DFT results

According to r2SCAN+SOC, monoclinic Cs2TeS3 in #14 has a valence spin splitting of 0.00 meV, a valence spin splitting coefficient α of 0.00 eV Å, a conduction spin splitting of 0.00 meV and a conduction spin splitting coefficient α of 0.00 eV Å.
At the r2SCAN+SOC level, BaTa2O3(AsO4)2 in R-3m shows a valence spin splitting of 0.00 meV, a valence spin splitting coefficient α of 0.00 eV Å, a conduction spin splitting of 0.00 meV and a conduction spin splitting coefficient α of 0.00 eV Å.
At the r2SCAN+SOC level, trigonal Rb3Na2PbF9 in #164 shows a valence spin splitting of 0.00 meV, a valence spin splitting coefficient α of 0.00 eV Å, a conduction spin splitting of 0.00 meV and a conduction spin splitting coefficient α of 0.00 eV Å.
At the r2SCAN+SOC level, orthorhombic Ba3BP3O12 in #73 shows a valence spin splitting of 0.00 meV, a valence spin splitting coefficient α of 0.00 eV Å, a conduction spin splitting of 0.00 meV and a conduction spin splitting coefficient α of 0.00 eV Å.
According to r2SCAN+SOC, tetragonal HgBeS2 in #115 has a valence spin splitting of 0.00 meV, a valence spin splitting coefficient α of 0.12 eV Å, a conduction spin splitting of 0.00 meV and a conduction spin splitting coefficient α of 0.08 eV Å.
At the r2SCAN+SOC level, monoclinic RbHTeOF4 in #15 shows a valence spin splitting of 0.00 meV, a valence spin splitting coefficient α of 0.00 eV Å, a conduction spin splitting of 0.00 meV and a conduction spin splitting coefficient α of 0.00 eV Å.
At the r2SCAN+SOC level, triclinic C11H11Cl2N3O3 in #2 shows a valence spin splitting of 0.00 meV, a valence spin splitting coefficient α of 0.00 eV Å, a conduction spin splitting of 0.00 meV and a conduction spin splitting coefficient α of 0.00 eV Å.
At the r2SCAN+SOC level, cubic Ba2CePtO6 in #225 shows a valence spin splitting of 0.00 meV, a valence spin splitting coefficient α of 0.00 eV Å, a conduction spin splitting of 0.00 meV and a conduction spin splitting coefficient α of 0.00 eV Å.
According to r2SCAN+SOC, orthorhombic AuScOSe in #17 has a valence spin splitting of 14 meV, a conduction spin splitting of 13 meV and a conduction spin splitting coefficient α of 0.08 eV Å.
According to r2SCAN+SOC, Cs4OCl2 in C2/m has a valence spin splitting of 0.00 meV, a valence spin splitting coefficient α of 0.00 eV Å, a conduction spin splitting of 0.00 meV and a conduction spin splitting coefficient α of 0.00 eV Å.
According to r2SCAN+SOC, orthorhombic K2Au(IO3)5 in #36 has a valence spin splitting of 13 meV, a valence spin splitting coefficient α of 0.09 eV Å, a conduction spin splitting of 34 meV and a conduction spin splitting coefficient α of 0.20 eV Å.
According to r2SCAN+SOC, rhombohedral CsBa2IO6 in #148 has a valence spin splitting of 0.00 meV, a valence spin splitting coefficient α of 0.00 eV Å, a conduction spin splitting of 0.00 meV and a conduction spin splitting coefficient α of 0.00 eV Å.
At the r2SCAN+SOC level, monoclinic mercurous nitrite in #14 shows a valence spin splitting of 0.00 meV, a valence spin splitting coefficient α of 0.00 eV Å, a conduction spin splitting of 0.00 meV and a conduction spin splitting coefficient α of 0.00 eV Å.
At the r2SCAN+SOC level, C22H20N6O10Zn in P-1 shows a valence spin splitting of 0.00 meV, a valence spin splitting coefficient α of 0.00 eV Å, a conduction spin splitting of 0.00 meV and a conduction spin splitting coefficient α of 0.00 eV Å.
At the r2SCAN+SOC level, orthorhombic Cs2LiBaBr5 in #36 shows a valence spin splitting of 0.00 meV, a valence spin splitting coefficient α of 0.05 eV Å and a conduction spin splitting of 0.00 meV.
According to r2SCAN+SOC, RbBaTaO4 in P21/m has a valence spin splitting of 0.00 meV, a valence spin splitting coefficient α of 0.00 eV Å, a conduction spin splitting of 0.00 meV and a conduction spin splitting coefficient α of 0.00 eV Å.
At the r2SCAN+SOC level, Na2Mg2SbP in P4mm shows a valence spin splitting of 0.00 meV, a conduction spin splitting of 0.00 meV and a conduction spin splitting coefficient α of 0.19 eV Å.
According to r2SCAN+SOC, orthorhombic Sr2SnS3F2 in #62 has a valence spin splitting of 0.00 meV, a valence spin splitting coefficient α of 0.00 eV Å, a conduction spin splitting of 0.00 meV and a conduction spin splitting coefficient α of 0.00 eV Å.
According to r2SCAN+SOC, trigonal RbCuGa2Cl8 in #147 has a valence spin splitting of 0.00 meV, a valence spin splitting coefficient α of 0.00 eV Å, a conduction spin splitting of 0.00 meV and a conduction spin splitting coefficient α of 0.00 eV Å.
At the r2SCAN+SOC level, triclinic zinc hexafluoroarsenate in #2 shows a valence spin splitting of 0.00 meV, a valence spin splitting coefficient α of 0.00 eV Å, a conduction spin splitting of 0.00 meV and a conduction spin splitting coefficient α of 0.00 eV Å.
According to r2SCAN+SOC, orthorhombic CsBi2CuS4 in #36 has a valence spin splitting of 0.00 meV, a conduction spin splitting of 28 meV and a conduction spin splitting coefficient α of 0.77 eV Å.
According to r2SCAN+SOC, C15H9F5N2O3 in P-1 has a valence spin splitting of 0.00 meV, a valence spin splitting coefficient α of 0.00 eV Å, a conduction spin splitting of 0.00 meV and a conduction spin splitting coefficient α of 0.00 eV Å.
According to r2SCAN+SOC, XeF4 in P21/c has a valence spin splitting of 0.00 meV, a valence spin splitting coefficient α of 0.00 eV Å, a conduction spin splitting of 0.00 meV and a conduction spin splitting coefficient α of 0.00 eV Å.
According to r2SCAN+SOC, orthorhombic aluminium oxide in #58 has a valence spin splitting of 0.00 meV, a valence spin splitting coefficient α of 0.00 eV Å, a conduction spin splitting of 0.00 meV and a conduction spin splitting coefficient α of 0.00 eV Å.